r2SCAN+rVV10 on r2SCAN geometries predicts that decohesion between adjacent (0001) planes in InGaZnO4 [R3m, #160] (cation-ordered R3m structure, cut between atomic planes 1.96 Å apart, with O outermost on one side and Ga and O on the other) (remark: not checked against measurements; may depend on the slab's thickness) has an ideal work of separation W_sep to create two unrelaxed surfaces of 4.75 J m⁻².